Simulation summary

compound & space group & case & method & remark & result \\
\hline
ordered Ba0.75Ca0.25Mg & P4/mmm, No. 123 & In_Mg (9-fold site), 1 in 16 & HSE & - & density of states within about 0.4 eV of the Fermi energy 0.768 states/eV per atom \\
hP16-tungsten triboride & - & neutral V_B, 48-atom cell & HSE & - & density of states within about 0.4 eV of the Fermi energy 0.093 states/eV per atom \\
Pt5CdSi & P4/mmm, No. 123 & - & GGA-PBEsol & - & density of states within about 0.4 eV of the Fermi energy 0.648 states/eV per atom \\
Pd2Se3(0001) & R-3c, No. 167 & 10.9 Å film & DFT-LDA & - & density of states within about 0.4 eV of the Fermi energy 0.515 states/eV per atom \\
ScZnVO4 & Imma & N substituting for O (next to 2 Sc, 1 V and 1 Zn), 1 in 16 & BEEF-vdW & doubtful: the cells may differ in a second way, such as a distortion that only some of them made, so their differences needn't come from the stated change & density of states within about 0.4 eV of the Fermi energy 0.281 states/eV per atom \\
Ca6In2O & Fm-3m & N substituting for O, 1 in 4 & GGA-PBEsol & doubtful & density of states within about 0.4 eV of the Fermi energy 0.726 states/eV per atom \\
Pt7In & Fm-3m & Hg substituting for In, 1 in 4 & GGA-PBEsol & - & density of states within about 0.4 eV of the Fermi energy 1.014 states/eV per atom \\
Zr2CoPt & Pmc2_1, No. 26 & - & r²SCAN & - & density of states within about 0.4 eV of the Fermi energy 0.745 states/eV per atom; Voigt–Reuss–Hill shear modulus 42.19 GPa; isotropic Young's modulus in the Voigt–Reuss–Hill (VRH) scheme 116.5 GPa; Poisson's ratio from the Hill-averaged bulk and shear moduli 0.380; vL (polycrystal) 4.618 km s⁻¹; speed of sound (shear waves, polycrystal) 2.031 km s⁻¹ \\
PuSb2 & Cmce & - & rVV10 & - & density of states within about 0.4 eV of the Fermi energy 2.053 states/eV per atom; spin polarization ratio near the Fermi energy 78.48 %; maximum local spin moment 4.864 μ_B \\
YRu6As4 & P-6m2, No. 187 & Si_As (9-fold site), 1 in 12 & vdW-DF3-opt1 & - & density of states within about 0.4 eV of the Fermi energy 0.613 states/eV per atom \\
B2 TiRu & - & - & MGGAC & - & density of states within about 0.4 eV of the Fermi energy 0.247 states/eV per atom \\
La3Ni4Ga2 & C2/m & Cd substituting for Ga, 1 in 6 & rev-vdW-DF2 & - & density of states within about 0.4 eV of the Fermi energy 0.805 states/eV per atom \\
Nb5Te & Cmmm, No. 65 & neutral V_Nb (site 3 of 3), 24-atom cell & optB86b-vdW & - & density of states within about 0.4 eV of the Fermi energy 0.905 states/eV per atom \\
HfZrSn & P31m, No. 157 & Ti_Hf, 1 in 9 & r²SCAN & - & density of states within about 0.4 eV of the Fermi energy 0.560 states/eV per atom \\
Ta2MoN3 & P-62m, No. 189 & neutral V_N, 36-atom cell & HSE & - & density of states within about 0.4 eV of the Fermi energy 0.315 states/eV per atom \\
NbMo3Se6Te2 & P3m1, No. 156 & - & r²SCAN & - & density of states within about 0.4 eV of the Fermi energy 0.250 states/eV per atom \\